Simulation summary

BiCd2O6Zr (R3) / HSE / theoretical minimum direct band gap: 1.89 eV
HfLi2MnS4 (P2/m) / r²SCAN / DOS effective mass m_d* of the conduction band: 1.1 m_0 / effective density of states in the conduction band at 300 K: 2.8e+19 cm⁻³ / energy difference from the first conduction band to the next with the same spin: 0.58 eV / effective mass of holes: 0.97 m_0 / density of states effective mass of holes: 1.8 m_0 / valence-band effective DOS at 300 K: 6.3e+19 cm⁻³
Au3Ba4S (Pm) / r²SCAN / ΔE_f: -1.1 eV per atom
HfNiS3Sn (Cmcm) / HSE / theoretical minimum direct band gap: 0.50 eV / theoretical SOC-corrected band gap: 0.51 eV / theoretical minimum direct band gap with spin-orbit coupling: 0.51 eV
CrI6LiRb2 (C2/m) / r²SCAN+U+rVV10 / ΔE_f: -1.2 eV per atom
Br12Mn5Ni (C2/m) / r²SCAN+U+rVV10 / electron effective mass along a: 25 m_0 / effective electron mass in the b direction: 25 m_0
C3NO3Ti8 (R-3m) / r²SCAN / ΔE_f: -1.8 eV per atom
InSb2Ti5 (I4/mcm) / r²SCAN / avg. Bader charge (Ti): 0.94 e / avg. Bader charge (In): -1.27 e / avg. Bader charge (Sb): -1.72 e
Fe3Rh4Sn (P4/mmm) / r²SCAN / ħω_p: 3.25 eV / root-mean-square Fermi velocity: 4.02 ×10⁵ m/s / ρ_0λ product: 20.1 ×10⁻¹⁶ Ω m² / smallest principal plasma frequency: 2.31 eV / max. plasma freq.: 4.59 eV / ρλ along the most favorable axis: 10.3 ×10⁻¹⁶ Ω m²
CaRhSi (P21/c) / r²SCAN / Ca-3d N(E_F) per eV per Ca atom: 0.19 / Rh-4d N(E_F) per eV per Rh atom: 0.31 / Si-3p N(E_F) per eV per Si atom: 0.27
CaAg4Si2 (Cmmm) / r²SCAN / ħω_p: 5.90 eV / root-mean-square Fermi velocity: 8.98 ×10⁵ m/s / ρ_0λ product: 13.1 ×10⁻¹⁶ Ω m² / smallest principal plasma frequency: 5.46 eV / max. plasma freq.: 6.66 eV / ρλ along the most favorable axis: 10.8 ×10⁻¹⁶ Ω m²
AsCl12La7 (R-3) / r²SCAN+rVV10 / ΔE_f: -2.4 eV per atom
NaAuGe (Imm2) / r²SCAN / N(E_F) with SOC: 0.27 per eV per atom
half-Heusler AlGeLi / r²SCAN / mean Bader atomic volume of lithium: 3.5 Å^3 / mean Bader atomic volume of aluminum: 10.4 Å^3 / mean Bader atomic volume of germanium: 39.3 Å^3
Li6Mg3Tl (P21/m) / r²SCAN / ħω_p: 5.18 eV / root-mean-square Fermi velocity: 7.59 ×10⁵ m/s / ρ_0λ product: 14.7 ×10⁻¹⁶ Ω m² / smallest principal plasma frequency: 4.59 eV / max. plasma freq.: 5.89 eV / ρλ along the most favorable axis: 11.5 ×10⁻¹⁶ Ω m²
SrErCuTe3 (Cmcm) / HSE (remark: 4f levels left out) / theoretical minimum direct band gap: 1.49 eV / theoretical SOC-corrected band gap: 0.99 eV / theoretical minimum direct band gap with spin-orbit coupling: 1.30 eV
AsCePd (P63/mmc) / r²SCAN / mean Bader atomic volume of cerium: 20.6 Å^3 / mean Bader atomic volume of palladium: 21.2 Å^3 / mean Bader atomic volume of arsenic: 23.6 Å^3
IrPt7Rh4 (P-3m1) / r²SCAN / mean Bader atomic volume of rhodium: 13.7 Å^3 / mean Bader atomic volume of iridium: 14.6 Å^3 / mean Bader atomic volume of platinum: 15.2 Å^3
C12H18N4O6U (P-1) / r²SCAN+rVV10 / occupation n_2p per N atom: 3.2 / occupied N 2p band center relative to the valence band maximum: -4.37 eV / occupation n_1s per H atom: 0.6 / occupied H 1s band center relative to the valence band maximum: -5.32 eV / occupation n_6d per U atom: 1.7 / occupied U 6d band center relative to the valence band maximum: -3.63 eV
AuMg3Pt2Y3 (P-62m) / r²SCAN / modulus of elasticity in shear: 22.5 GPa / Young's modulus E: 62.0 GPa / Poisson's ratio σ: 0.38 / D_calc: 7.91 g cm⁻³ / bulk modulus of elasticity: 86.5 GPa / A^U: 0.54
F9FrHg3 (P6/mmm) / r²SCAN / L*: 48 / CIELAB a* (+ red, − green): 16 / yellowness (b*): 33 / C* value in CIELAB color space: 37
Ag2MnS4Sr (I-42m) / r²SCAN / avg. Bader charge (Ag): 0.48 e / avg. Bader charge (Sr): 1.57 e / avg. Bader charge (Mn): 1.25 e / avg. Bader charge (S): -0.94 e
RuIr5B4 (C2/m) / r²SCAN (remark: metallic, and in good metals electrons carry most of the heat) / bulk modulus divided by modulus of rigidity: 2.70 / longitudinal sound velocity v_L: 5.44 km/s / transverse sound velocity: 2.71 km/s / average acoustic velocity: 3.04 km/s / Debye temperature θ_D: 400 K / amorphous limit of the lattice thermal conductivity: 1.2 W/(m·K)
LaRh5SnP2 (P4/mmm) / r²SCAN / 450 nm reflectance: 52 % / 550 nm reflectance: 50 % / 633 nm reflectance: 48 % / 650 nm reflectance: 49 %